ScCoSi in No. 129 by HISS → D(E) averaged from about 0.2 eV below to about 0.2 eV above EF 0.259 states/eV per atom
Rh in R-3m by PBEsol → D(E) averaged from about 0.2 eV below to about 0.2 eV above EF 1.487 states/eV per atom, mean Fermi speed 4.104 10⁵ m/s, Hill shear modulus 139.1 GPa, E_VRH 360.6 GPa, total energy with respect to the face-centered cubic phase 28.82 meV atom⁻¹, Hill-averaged Poisson ratio 0.297 [experiment: Rh (Fm-3m): shear modulus = 149 GPa, Poisson's ratio = 0.27; Rh (fcc, Fm-3m): Young's modulus = 380 GPa]
Zr2Ir3Ga2 in No. 166 by PBEsol → D(E) averaged from about 0.2 eV below to about 0.2 eV above EF 0.293 states/eV per atom
NbRu2Ti in Fm-3m by r²SCAN → D(E) averaged from about 0.2 eV below to about 0.2 eV above EF 0.961 states/eV per atom, mean Fermi speed 3.179 10⁵ m/s, free-carrier plasma energy averaged over all directions 4.617 eV, ⟨ρλ⟩ (orientational average) 10.63 10⁻¹⁶ Ω m²
TaWN in No. 129 by TPSS → D(E) averaged from about 0.2 eV below to about 0.2 eV above EF 0.244 states/eV per atom
Ni3Si in No. 194 by r2SCAN-L → D(E) averaged from about 0.2 eV below to about 0.2 eV above EF 0.639 states/eV per atom, energy difference ΔE with respect to the Pm-3m phase 28.15 meV atom⁻¹
MgYLu2O in No. 123 by HSEsol → D(E) averaged from about 0.2 eV below to about 0.2 eV above EF 0.424 states/eV per atom
PtCuAl2 in I-4m2 by MS-PBEl → D(E) averaged from about 0.2 eV below to about 0.2 eV above EF 0.220 states/eV per atom, mean Fermi speed 8.368 10⁵ m/s
BaPd3Au2 in P6/mmm by MS-B86bl → D(E) averaged from about 0.2 eV below to about 0.2 eV above EF 0.689 states/eV per atom
Ti3RuCN3 in No. 99 by r²SCAN → D(E) averaged from about 0.2 eV below to about 0.2 eV above EF 0.355 states/eV per atom
TiPt2Se5Te in No. 8, at 1.5 GPa by BEEF-vdW → D(E) averaged from about 0.2 eV below to about 0.2 eV above EF 0.178 states/eV per atom
Pd2GeSb in No. 26 by SOGGA11 → D(E) averaged from about 0.2 eV below to about 0.2 eV above EF 0.461 states/eV per atom
CsCuF5 in No. 12, on the lattice of CsAgF5 by HSE06 (remark: doubtful) → D(E) averaged from about 0.2 eV below to about 0.2 eV above EF 0.082 states/eV per atom
HfC2 in P6/mmm by WC → D(E) averaged from about 0.2 eV below to about 0.2 eV above EF 0.285 states/eV per atom, mean Fermi speed 8.659 10⁵ m/s
CuS in Pmmn by HSE06+D3(BJ) → D(E) averaged from about 0.2 eV below to about 0.2 eV above EF 0.554 states/eV per atom, mean Fermi speed 5.029 10⁵ m/s
LaAgPdAu in Pmmm by LDA → D(E) averaged from about 0.2 eV below to about 0.2 eV above EF 0.479 states/eV per atom, mean Fermi speed 5.741 10⁵ m/s
HfIr5Al4 in P4/mmm by PBEsol → D(E) averaged from about 0.2 eV below to about 0.2 eV above EF 0.226 states/eV per atom, Hill shear modulus 123.7 GPa, E_VRH 317.3 GPa, elastic stiffness constant C11 427.1 GPa, elastic stiffness constant C12 131.3 GPa, elastic stiffness constant C13 167.5 GPa
CaLaRh2 in P4/mmm by PBEsol (remark: doubtful) → D(E) averaged from about 0.2 eV below to about 0.2 eV above EF 0.535 states/eV per atom, mean Fermi speed 4.270 10⁵ m/s
Hg4OTe3 in No. 156 by r²SCAN → D(E) averaged from about 0.2 eV below to about 0.2 eV above EF 0.119 states/eV per atom
V5RhGa2 in P-4m2 by HISS → D(E) averaged from about 0.2 eV below to about 0.2 eV above EF 0.179 states/eV per atom
LaIrNi in Imma by BLYP → D(E) averaged from about 0.2 eV below to about 0.2 eV above EF 0.681 states/eV per atom
Ti2Pt2NiCuZn2 in No. 115 by LDA → D(E) averaged from about 0.2 eV below to about 0.2 eV above EF 0.764 states/eV per atom
Ga2NAs in No. 156, +0.5% biaxial strain in the (0001) plane by rMS-RPBEl → D(E) averaged from about 0.2 eV below to about 0.2 eV above EF 0.139 states/eV per atom, total energy per atom referenced to zero strain 0.436 meV atom⁻¹, average in-plane stress (tensile positive) 0.680 GPa
SnMo2CGe2 in No. 119 by r²SCAN → D(E) averaged from about 0.2 eV below to about 0.2 eV above EF 0.538 states/eV per atom, Hill shear modulus 16.71 GPa, E_VRH 47.31 GPa, elastic stiffness constant C11 88.93 GPa, elastic stiffness constant C12 85.07 GPa, elastic stiffness constant C13 87.99 GPa